Simulation summary

When Bi-site Pb in Cu2Bi2Al2S3Cl8 (No. 176) (substituted fraction x = 1/4) is calculated with PET-OMat-S (machine-learned potential) (remark: doubtful: it includes the strain energy of another functional's geometry), the energy of substitution is -0.36 eV. When a neutral O-site vacancy (6-fold site) in 6H-perovskite LiBa3Ru2O9 (30-atom supercell, referenced to the pure elements) is calculated with PBE (remark: not the ground state), the E_f is 2.23 eV. We ran PBEsol on a (010)-oriented slab of FeNiB2 (approximately 9 Å thick, indexed in the ordered unit cell, with Mn on the outermost Fe sites) and found that its DOS within ~0.2 eV of E_F is 0.445 states/eV per atom, its DOS spin polarization near E_F is -15.61 % and its largest local spin magnetic moment μ_spin is 1.832 Bohr magnetons. When LiNiO6I (No. 149) is calculated with PET-MAD-S 1.6 (machine-learned potential) (remark: without LO-TO splitting), the highest Γ-point phonon frequency is 689 1/cm. We ran LDA on the (100) face of MoRuN2 (No. 58) (film 9.9 angstroms in thickness) and found that its calculated E_g is 0.00 eV. When the (11-20) face of ordered GaP0.5As0.5 (No. 160) (film 3.9 angstroms in thickness) is calculated with PBE, the electron affinity (EA) is 3.49 eV. We ran LDA on a sheet of Al2TeSe (R3m) (2 layers) and found that its electron affinity (EA) is 3.99 eV. We ran HSE06 on a neutral Sc-on-Y antisite defect (7-fold site) in Sc4Y2O9 (No. 146) (60-atom host supercell) and found that its calculated widest band gap in the vicinity of the Fermi level is 5.325 eV and its calculated ε(lowest unoccupied) − ε(highest occupied) is 5.325 eV. We ran r2SCAN on Si substituting for Al (5-fold site) in BaAl4 (I4/mmm) (1 in 20) and found that its a-axis length is 4.569 Å, its c-axis lattice parameter is 11.18 Å, its ⟨d_NN⟩ (dopant site, 5-fold coordination) is 2.640 Å and its atomic volume change ΔΩ/Ω_0 is -0.897 %. We ran PET-OMAD-S (machine-learned potential) on the (001) face of Ta2NbC3 (No. 71) (film 9.5 angstroms in thickness) and found that its surface energy σ is 3.52 J/m2. We ran WC on ordered Sc0.5In0.5N (No. 12) and found that its calculated widest band gap in the vicinity of the Fermi level is 1.112 eV and its calculated ε(lowest unoccupied) − ε(highest occupied) is 1.112 eV. We ran GFN1-xTB (tight binding) on ordered Si0.125Ge0.875 (No. 215) and found that its shear modulus (VRH average) is 35.04 GPa, its VRH-averaged elastic modulus E is 89.92 GPa, its ΔE_mix vs. Fd-3m Si and Fd-3m Ge is -18.92 meV per atom, its Poisson's ratio (Hill) is 0.283, its theoretical Vickers hardness (H_v, empirical model) is 5.291 GPa and its longitudinal wave speed c_L in a polycrystal is 5.000 km/s.